Calculated properties

| crystal | case | method | remark | ⁹¹Zr dipolar hyperfine term T (A∥ = a_iso + 2T) [MHz] |
|---|---|---|---|---|
| monoclinic ZrO2 | substitutional lanthanum impurity at the zirconium site complexed with a substitutional tantalum impurity at the zirconium site, charge -1, spin 1/2, about C1 symmetry, nucleus: Zr with 7 O at 2.05 to 2.27 Å, 3.41 Å from the atom with the most spin | r²SCAN on HSE06 geometries | hardly checked against measurements for such a metal; the isotropic part lacks core polarization; in a test radical the isotropic part was over 25% off the all-electron value | 0.55 |